formula & symmetry & case & experiment & method & remark & result \\
\hline
MgNbFe$_2$ & Fm$\bar{3}$m & - & - & HSE03 & - & calculated band gap E$_g$ 0.00 eV \\
SrCaIr2O6 & C2/m & 2 + 2 superlattice & - & LDA & - & magnetic moment 0.00 μB per atom \\
Ta$_2$Mo$_2$CoIrRh$_2$ & Pmmm & 2/2 superlattice & - & r2SCAN & - & heat of formation -0.28 eV/atom \\
Tl2Al2P2SbAs & Pm & 2 + 2 superlattice & - & PBEsol & - & volume 26.4 Å3/atom \\
ordered CuAl$_{0.5}$Ga$_{0.5}$O$_2$ & P2/m & 1/1 superlattice & - & PBEsol & - & static k value 10.1 \\
ordered Ta$_{0.5}$Nb$_{0.5}$S$_2$ & P$\bar{3}$m1 & 2/2 superlattice & - & r²SCAN+D3(BJ) & - & heat of formation -1.28 eV/atom \\
Y$_2$CuAgO$_4$ & P$\bar{3}$m1 & 2/2 superlattice & - & PBEsol & - & electron band mass 1.03 mₑ \\
CaAg$_2$ & P6/mmm & - & - & v2-sregTM & - & density of states within about 0.4 eV of the Fermi energy 0.406 states/eV per atom \\
MgAt$_2$ & I$\bar{4}$2d & - & - & HSE06 & - & calculated band gap E$_g$ 3.55 eV \\
LiPdCu$_6$ & P4/mmm & 1/1 superlattice & - & optB88-vdW & - & density of states within about 0.4 eV of the Fermi energy 0.273 states/eV per atom \\
TaNbCo & P4/nbm & 2/2 superlattice & - & r2SCAN & - & volume 15.4 Å3/atom \\
AuAl & P2$_1$/m & - & AuAl (phase not stated): formation enthalpy -18.5 kcal/mol (298 K) & r²SCAN-L & doubtful: it includes the strain energy of another functional's geometry & heat of formation -0.33 eV/atom \\
MgHf$_2$C & R$\bar{3}$m & - & - & r2SCAN & - & a 3.274 Å; length of lattice vector c 23.28 Å; mass per unit volume 9.062 g/cm³; mean nearest-neighbour distance 2.506 Å; average bond length from Hf to its 3 closest atoms 2.258 Å \\
Zr$_2$Ti$_2$Ag & Cmmm & 1/1 superlattice & - & EAM (force field) & - & volume 19.8 Å3/atom \\
ordered Hf$_{0.5}$Ti$_{0.5}$In$_{0.5}$Ga$_{0.5}$ & P4mm & - & - & RPA@r²SCAN & - & heat of formation -0.34 eV/atom \\
ordered CdS$_{0.5}$Se$_{0.25}$Te$_{0.25}$ & I$\bar{4}$ & - & - & SevenNet-0 (machine-learned potential) & - & volume 29.4 Å3/atom \\
AgNiIn$_2$ & P$\bar{6}$m2 & - & - & HSE06 & - & volume 18.5 Å3/atom \\
Nb2NiRu & Pmma & 4 + 4 superlattice & - & r2SCAN & - & heat of formation -0.16 eV/atom \\
HfRuSi & P$\bar{6}$m2 & - & - & r²SCAN+SOC & - & calculated band gap E$_g$ 0.00 eV \\
Nb5Ag & Cmmm & - & - & PBEsol & - & volume 17.3 Å3/atom \\
TaMo$_3$ & Immm & - & - & r2SCAN & - & density of states within about 0.4 eV of the Fermi energy 0.477 states/eV per atom \\
VWIr4 & P2/c & 2 + 2 superlattice & - & r²SCAN+D3(BJ) & - & density of states within about 0.4 eV of the Fermi energy 0.849 states/eV per atom \\
TiBr$_2$I$_2$ & Cmmm & - & - & r2SCAN & doubtful: it includes the strain energy of another functional's geometry & heat of formation -1.22 eV/atom \\
CaPd2GeSi & I4mm & - & - & PBEsol+DMFT & - & calculated band gap E$_g$ 0.00 eV \\